DFT results

Compound  Symmetry  Case  measured  Theory  Remark  Result
B2 W₀.₅Mo₀.₅  -  (210) surface plane  -  r²SCAN  -  work function 3.98 eV
V₅Ge₃N  P6₃/mcm  -  -  r²SCAN  -  current spin polarization P (majority minus minority) 0.00 %; minimum plasma frequency over all directions 1.91 eV; max. eigenvalue of the ω_p tensor 1.95 eV; resistivity × mean free path (ρλ) 21.6 10⁻¹⁶ Ω m²; best-axis ρλ product 21.0 10⁻¹⁶ Ω m²; resistivity–mean free path product along the least favorable axis 22.9 10⁻¹⁶ Ω m²
LiSbSe2  Fd-3m  -  -  r²SCAN+rVV10  -  magnetic moment per atom 0.00 μB per atom
Al₄SiO₈  P4̄m2  -  Al4SiO8 (mullite, Pbam): band gap 7.7 eV (single crystal, 2:1-mullite)  HSE  -  computed bandgap energy 7.42 eV
K₃Ag  C2/m  spin-orbit: if heavy  -  r²SCAN with the coupling to phonons  -  Sommerfeld coefficient γ (r2SCAN, SOC-corrected where applicable) 6.44 mJ/(mol K²)
Ra₂PbTiO₆  P6₃/mmc  -  -  r²SCAN, without spin-orbit coupling, over all directions  -  CBM effective mass 0.30 m_e
CuBeF₄  Pnma  -  -  r²SCAN+U+rVV10  the magnetic order is undecided  highest magnetic moment on any atom 0.82 μ_B; saturation magnetic polarisation J_s 0.00 T; ferromagnetic stabilization energy relative to the lowest competing magnetic order 0.0 meV per magnetic atom
PbIn₄Te₃  I4/mcm  -  -  r²SCAN+rVV10  -  volume per atom 30.5 Å³/atom
ThAu₂Sn  P6₃/mmc  -  -  r²SCAN  -  crystallographic density D_x 13.22 g/cm^3; E_hull (compound itself excluded from the hull) -33 meV/atom; cohesive energy (E_coh) 4.73 eV atom⁻¹; Fermi-level density of states 0.24 per eV per atom
HfTi₂N₂  Immm  -  -  r²SCAN  -  magnetic moment per atom 0.00 μB per atom
Cs₅Na₄Bi  P4/m  -  -  r²SCAN+rVV10  -  volume per atom 62.4 Å³/atom
Hf₅B₂CTe₂  R3̄m  -  -  r²SCAN  -  computed bandgap energy 0.00 eV